| Compound | Space group | Functional | Volume [Å³ per atom] |
|---|---|---|---|
| Ti₂Fe₄O₉ | C2/c | r²SCAN+U | 10 |